First-principles data

crystal & space group & system & method & remark & result \\
\hline
beta-Si3N4 & P63/m & B on Si's site next to Si on N's site, on the N site with 3 Si neighbours at a mean 1.74 Å, net spin 1 μB at charge -1 and 0 μB at charge -2, in a metastable form at charge -1 & HISS & one charge is never the lowest (negative U); the same atoms are lower as another defect; such values missed their lab check & lattice relaxation energy in charge state -1, starting from the relaxed structure of charge state -2 0.97 eV; HR factor, q = -1, starting at the q = -2 geometry 26; effective mode energy in charge state -1, one-dimensional -1/-2 configuration coordinate 31 meV; lattice relaxation energy in charge state -2, starting from the relaxed structure of charge state -1 0.96 eV; HR factor, q = -2, starting at the q = -1 geometry 24; effective mode energy in charge state -2, one-dimensional -1/-2 configuration coordinate 33 meV \\
amorphous SiO2 bearing 4.1 OH groups per square nanometer & - & C atom (in C6H18N3Ta; bonded to 3 H and N; one of 6 alike) of the adsorbed product of the step O-H* + O-Ta(NMe2)4* → (O)2Ta(NMe2)3* + HNMe2 (earlier: Ta(NMe2)5 binds at O-H and loses NMe2 as HNMe2), 0.69 nm⁻² coverage & PBEsol ΔSCF on r2SCAN+rVV10 geometries & its lab check passed, but had no case like this; one small patch, and a learned potential made the glass; the surface is metastable, as it has a lower form; the product may have lower forms & C 1s BE (vs. E_vac of the adsorbate-free surface, one-point calibration to experiment) 290.85 eV \\
4H-SiC & P63mc & Be on Si's site next to N on C's site, 4H polytype, charge 0, spin 1/2, on the hexagonal site of C and the hexagonal site of Si, about Cs symmetry, nucleus: C with 4 Si at 1.88 to 1.89 Å, 2.98 Å from the atom with the most spin & r2SCAN on HSE06 geometries & - & spin density integrated over the atom's Voronoi cell 0.039 electrons \\
single In adatom on a free-standing pristine 1H-WSe2 monolayer & - & - & r2SCAN+rVV10 & this method missed its lab check & −ΔE_ads at the most stable site, relative to the free atom 0.91 eV \\
amorphous 2:3:1 indium-gallium-zinc oxide & - & O atom (bonded to 2 In and 1 Zn; to 2 In, 1 Ga and 1 Zn without the defect; 2.24 Å from the defect) at an O vacancy (charge +2; the missing O was bonded to 2 In and 2 Zn; nearest metals In at 1.8 Å, Zn at 2.0 Å, Zn at 2.3 Å, In at 3.0 Å and Ga at 3.3 Å) & r2SCAN & not checked against measurements; a learned potential made the glass; without the cell's charged background, about 0.2 eV higher per unit of positive charge; with the core hole its sign may differ & O 1s BE shift (initial state only) vs. mean O BE of the defect-free film -0.68 eV; initial-state ΔBE(O 1s) vs. the same atom without the defect -0.23 eV \\
Al vacancy in the interfacial region of pseudomorphic Al0.25Ga0.75N on GaN(0001) & - & d = 1.0 Å into Al0.25Ga0.75N from interface 2, (000-1) N-face of GaN abutting Al0.25Ga0.75N, NN: 4 N & HSE06 & one site in one model; this method missed its lab check & ε_vert(0→-1) − E_VBM(GaN) 1.94 eV; Franck-Condon shift in the final state of the 0 → -1 charge transition 0.56 eV; ε_vert(-1→0) − E_VBM(GaN) 0.90 eV; Franck-Condon shift in the final state of the -1 → 0 charge transition 0.48 eV; ΔQ between the relaxed geometries of charge states 0 and -1 1.8 amu^½ Å \\
Se2W & - & selenium recoil atom, 2H phase, CN = 3 (W), 150-atom supercell, T = 0 K, r2SCAN+rVV10 lattice parameters, v₀ ∥ [-0.11 -0.89 1 -0.55], 104° from a bond axis, miss distance 1.2 Å to the Se atom 4.9 Å ahead, single MD trajectory, 11.9 eV PKA & r2SCAN molecular dynamics & may be off, as a trajectory didn't conserve energy well & primary knock-on atom (PKA) kinetic energy Ek at a simulation time of 7.21 fs 11.16 eV; primary knock-on atom (PKA) kinetic energy Ek at a simulation time of 9.37 fs 10.77 eV; primary knock-on atom (PKA) kinetic energy Ek at a simulation time of 13.8 fs 9.86 eV; primary knock-on atom (PKA) kinetic energy Ek at a simulation time of 18.44 fs 8.89 eV; primary knock-on atom (PKA) kinetic energy Ek at a simulation time of 28.54 fs 6.94 eV; primary knock-on atom (PKA) kinetic energy Ek at a simulation time of 43.22 fs 4.88 eV \\
SiBr2Cl2 + HCl → SiBrCl3 + HBr protolysis transition state in the gas phase & - & reaction path with spin multiplicity 1 & ωB97X-D3(BJ) & - & Si-Br distance (breaking bond) 2.50 Å; Si-Br Mayer bond order (breaking bond) 0.74; H-Cl distance (breaking bond) 1.41 Å; H-Cl Mayer bond order (breaking bond) 0.65; interatomic distance R(Si-Cl) of the incipient bond 2.33 Å; MBO of the forming Si–Cl bond 0.69 \\